formula	system	theory	remark	E(+3/+2) − E<sub>V</sub>, with E<sub>V</sub> of amorphous In<sub>2</sub>O<sub>3</sub> [eV]
Hf on In's site near the interface of amorphous HfO2 on amorphous In2O3	3.0 Å into the amorphous In2O3 from interface 1	TASK	one site in one model; a metastable level in HSE06; the glass itself may hold the carrier; includes a wider rearrangement of the stack; the same calculation in HSE06 missed its lab check	0.86